DFT results

When a chlorine–phosphorus defect pair (Cl_C–P_C) in 4H-silicon carbide (4H polytype, charge 0, on the C site with 4 Si at 1.88 to 1.90 Å and the C site with 4 Si at 1.89 Å, atom: P with 4 Si at 2.10 to 2.15 Å, part of the defect) is calculated with r²SCAN, the Bader charge of P (ground state) is -2.11 e.
When the gas-phase insertion Ti(CH3)Cl3 + SiF2 → Ti(SiClF2)(CH3)Cl2 is calculated with PW6B95-D3(BJ)//ωB97X-D3(BJ) (remark: the same calculation in ωB97M-V missed its lab check on activation energies), the activation enthalpy at 298 K (from separated reactants, singlet path) is -8.2 kJ/mol.